Computed values

Interstitial I diffusion in IrO2 (space group P4_2/mnm) (highest TS for [001] diffusion, I coordination: 6 O + 6 Ir) was studied in r2SCAN meta-GGA, where its vibrational energy ħω of I in the fixed host (lower of two modes across the path) equals 20 meV and its vibrational energy ħω of I in the fixed host (higher of two modes across the path) equals 30 meV.